Task: estimate the PBE+D3(BJ) result for OS₃Zn₄ [P3m1] (+2% (0001) biaxial strain).
Answer: energy relative to the unstrained structure 6.370 meV atom⁻¹ and average in-plane stress (tensile positive) 2.745 GPa